First-principles data

SrNiPdZn in R3m by DFT-r2SCAN -> formation energy from the elements -0.37 eV per atom